{"formula": "tetragonal Sr2Pb2EuCu3O8", "sg": "P4/mmm", "xc": "r²SCAN", "highest magnetic moment on any atom [Bohr magnetons]": 6.05, "μ0M [T]": 0.00, "energetic preference for ferromagnetism over the lowest-lying alternative ordering [meV per magnetic atom]": -111}
{"formula": "trigonal CsCu3S2", "sg": "P-3m1", "xc": "GGA-PBE", "crystal density [g/cm3]": 3.75, "energy relative to competing phases [meV per atom]": -64, "E_coh per atom [eV atom⁻¹]": 3.45}
{"formula": "La2Ir3Si3", "sg": "I-4m2", "xc": "GGA-PBE", "crystal density [g/cm3]": 10.10, "energy relative to competing phases [meV per atom]": 36, "E_coh per atom [eV atom⁻¹]": 6.50, "Fermi-level density of states [per eV per atom]": 0.53}
{"formula": "thortveitite-type Cd2As2O7", "sg": "C2/m", "xc": "r2SCANh", "magnetic moment per atom [μB per atom]": 0.00}